compound & system & theory & remark & ²⁹Si principal hyperfine coupling constant (smallest in magnitude) [MHz] & intermediate-magnitude principal value of the ²⁹Si hyperfine tensor [MHz] & ²⁹Si principal hyperfine coupling constant of largest magnitude [MHz] \\
\hline
Si (silicon) & Co$_{\mathrm{Si}}$ center, charge 0, spin 1/2, about C3v symmetry, nucleus: Si with 4 Si at 2.35 to 2.38 Å, 3.81 Å from the atom with the most spin, mean of 6 alike & HSE06 & not fully relaxed; may be spin-contaminated; the isotropic part lacks core polarization & -0.90 & -1.99 & 6.99 \\